DFT results

When Mo(CH3)F4 adsorbed on the Mo(110) surface is calculated with r²SCAN+rVV10//rev-vdW-DF2 (remark: the same calculation in rev-vdW-DF2 missed its lab check; some starts fell apart, so it may be short-lived), the ΔEf [Mo(s), CH4(g), HF(g), H2(g) reference] is -3.85 eV.
When cyclo[C(CH3)CH2CH2CH2CH2]* on Pt(111) is calculated with r²SCAN+rVV10//rev-vdW-DF2 (remark: the same calculation in rev-vdW-DF2 missed its lab check), the ΔE_form (ref. CH4(g) and H2(g)) is 3.96 eV.